With PBE, we obtain for Nb4CN3 (P3m1) (remark: doubtful: it includes the strain energy of another functional's geometry) a ΔHf of -1.0 eV per atom.

With PBEsol, we obtain for Ba3SrZr2Nb2O12 (I4mm) (-0.5% uniaxial strain along [001]) an average volume per atom of 14 A^3/atom.

Calculations on CdBeSSe (P3m1) with PBE (remark: without LO-TO splitting) yield a highest-frequency Γ mode without LO–TO splitting of 505 1/cm.

Calculations on MgZn5Se6 (P3m1) with LDA yield a ΔHf of -0.7 eV per atom.